| Formula | Space group | System | Method | Remark | Result |
|---|---|---|---|---|---|
| hexagonal La2O3 | - | vacant La site (VLa), total magnetization (μB): 1 for q = -2, 0 for q = -3 | DD-r²SCAN | one charge is never the lowest (negative U); from an extrapolated curve; such barriers missed their lab check, and real ones can be far lower | Marcus capture barrier (electron capture at charge -2) 2.00 eV |
| monoclinic HfO2 | P21/c | Au on Hf's site, net spin 1 μB at charge -2 and 0 μB at charge -3 | DD-r²SCAN | it has rearranged away from the named sites; the carrier changes its orbital on the way; one vibration describes it poorly; the host also self-traps holes; such barriers missed their lab check, and real ones can be far lower | Marcus capture barrier (hole capture at charge -3) 0.58 eV |
| c-In2O3 | - | Ni atom occupying an In lattice site (NiIn), In site with O coordination number 6 and average bond distance 2.18 Å, supercell moment 1 μB for charge 0, 2 μB for charge -1 | HISS | the host also self-traps holes; such barriers missed their lab check, and real ones can be far lower | Marcus capture barrier (hole capture at charge -1) 0.02 eV |
| wurtzite ZnO | P63mc | Pd on Zn's site, net spin 2 μB at charge 0 and 1 μB at charge -1 | r²SCAN | one charge would lose its carrier to a band; from an extrapolated curve; such barriers missed their lab check, and real ones can be far lower | Marcus capture barrier (electron capture at charge 0) 0.41 eV; classical capture barrier from the configuration-coordinate curves (hole capture at charge -1) 0.14 eV; Marcus capture barrier (hole capture at charge -1) 0.14 eV |
| α-quartz SiO2 | P3221 | Y atom occupying a Si lattice site (YSi), total magnetization (μB): 2 for q = +1, 1 for q = 0 | HSE06 | it has rearranged away from the named sites; the same atoms are lower as another defect; the carrier changes its orbital on the way; such barriers missed their lab check, and real ones can be far lower | Marcus capture barrier (hole capture at charge 0) 0.04 eV |
| zinc-blende InP | F-43m | Au on In's site, net spin 2 μB at charge 0 and 1 μB at charge -1 | DD-r²SCAN | the spin is unsure; such barriers missed their lab check, and real ones can be far lower | Marcus capture barrier (electron capture at charge 0) 1.21 eV; Marcus capture barrier (hole capture at charge -1) 0.30 eV |
| beta-Ga2O3 | C2/m | vacant Ga site (VGa), Ga site in a shell of 4 O, mean radius 1.84 Å, charge states 0 and -1 with net moments of 1 μB and 2 μB respectively, the 0 state being metastable | HSE06 | one charge is never the lowest (negative U); may be a broken-symmetry spin state; the carrier changes its orbital on the way; the host also self-traps holes; such barriers missed their lab check, and real ones can be far lower | Marcus capture barrier (hole capture at charge -1) 0.00 eV |
| 4H-SiC | - | interstitial Au atom (Au_i), spin-polarized, total moment 1 μB at charge state +2 and 0 μB at charge state +1, not the lowest-energy structure but a metastable one at charge state +1 | DD-r²SCAN | such barriers missed their lab check, and real ones can be far lower | Marcus capture barrier (hole capture at charge +1) 0.08 eV |
| wurtzite GaN | P63mc | B-vacancy pair (BGa–VGa), spin-polarized, total moment 1 μB at charge state +2 and 0 μB at charge state +1, not the lowest-energy structure but a metastable one at charge state +1 | HSE06 | the same atoms are lower as another defect; the spin is unsure; may be a broken-symmetry spin state; the carrier changes its orbital on the way; such barriers missed their lab check, and real ones can be far lower | Marcus capture barrier (electron capture at charge +2) 1.61 eV; classical capture barrier from the configuration-coordinate curves (hole capture at charge +1) 0.00 eV; Marcus capture barrier (hole capture at charge +1) 0.00 eV |
| zinc-blende SiGe | - | Ge self-interstitial (Ge_i), ordered alloy, total magnetic moment 0 μB for q = +2 and 1 μB for q = +1 | DD-r²SCAN | one charge is never the lowest (negative U); such barriers missed their lab check, and real ones can be far lower | Marcus capture barrier (electron capture at charge +2) 0.20 eV; classical capture barrier from the configuration-coordinate curves (hole capture at charge +1) 1.37 eV; Marcus capture barrier (hole capture at charge +1) 1.10 eV |
| diamond cubic Si | - | Pd-H pair (Pd_Si–H_i), total magnetization (μB): 1 for q = 0, 0 for q = -1 | r²SCAN | the spin is unsure; other motions may carry the capture; one vibration describes it poorly; such barriers missed their lab check, and real ones can be far lower | Marcus capture barrier (hole capture at charge -1) 0.40 eV |
| baddeleyite (ZrO2) | - | Al atom occupying a Zr lattice site (AlZr), total magnetization (μB): 1 for q = 0, 0 for q = -1 | HISS | the same atoms are lower as another defect; the carrier changes its orbital on the way; the host also self-traps holes; such barriers missed their lab check, and real ones can be far lower | Marcus capture barrier (hole capture at charge -1) 0.00 eV |
| diamond-cubic Ge | Fd-3m | Os on Ge's site, net spin 0 μB at charge 0 and 1 μB at charge -1 | HISS | such barriers missed their lab check, and real ones can be far lower | Marcus capture barrier (electron capture at charge 0) 0.00 eV; Marcus capture barrier (hole capture at charge -1) 1.24 eV |
| wurtzite AlN | - | Hg atom occupying an Al lattice site (HgAl), total magnetization (μB): 1 for q = 0, 0 for q = -1 | HISS | such barriers missed their lab check, and real ones can be far lower | Marcus capture barrier (hole capture at charge -1) 0.30 eV |
| beta-Si3N4 | - | B atom occupying a Si lattice site (BSi), total magnetization (μB): 1 for q = 0, 0 for q = -1 | HISS | such barriers missed their lab check, and real ones can be far lower | Marcus capture barrier (hole capture at charge -1) 0.01 eV |
| C | Fd-3m | Fe on C's site, net spin 0 μB at charge 0 and 1 μB at charge -1 | DD-r²SCAN | such barriers missed their lab check, and real ones can be far lower | Marcus capture barrier (electron capture at charge 0) 1.58 eV |